Computed values

Q: What does DD-PBE0 give for nitrogen substituting for oxygen in amorphous indium gallium zinc oxide (In:Ga:Zn = 1:2:1) (at an O position whose bonds measured 1.84 and 1.87 Å to Ga and 2.33 Å to Zn before the defect was introduced) (remark: a learned potential made the glass; not checked against measurements, and a related check on crystals missed; a single hole may be bound too weakly; one site in one model)?
A: The effective U of the defect is 0.57 eV.

Q: What does rev-vdW-DF2 give for the band of the scissor of CH2 bonded to C and N (mixed with the antisymmetric deformation of CH3 bonded to C; 2 modes per cell) at the reacting site after the step Si-H* + Hf(NEtMe)4 → Si-Hf(NEtMe)3* + HNEtMe on Si(111), with one H on each top Si atom (1.2 nm² cell) (remark: the product may have lower forms)?
A: The harmonic freq. (intensity-weighted avg.) is 1448 cm^-1.

Task: estimate the r2SCAN result for an O atom (neighbours Zn at 1.83 Å (which has 3 O), In at 2.09 Å (5 O), In at 2.11 Å (6 O); 2.98 Å from the defect) at an O vacancy (charge +2; the missing O was bonded to 2 In and 2 Zn; nearest metals Zn at 1.9 Å, In at 2.2 Å, In at 2.3 Å, Zn at 2.5 Å and In at 3.6 Å) in amorphous In-Ga-Zn oxide (In:Ga:Zn = 3:1:2) (remark: such values missed their lab check; a learned potential made the glass).
Answer: ¹⁷O QCC (C_Q) 4.19 MHz and electric field gradient asymmetry parameter 0.22

Q: What does ωB97M-V//ωB97X-D3(BJ) give for dissociative electron capture by gaseous MoCl$_{4}$I to give MoCl$_{4}$ + I⁻ (remark: not checked against measurements)?
A: The thermochemical reaction threshold ΔE(0 K) is -2.58 eV.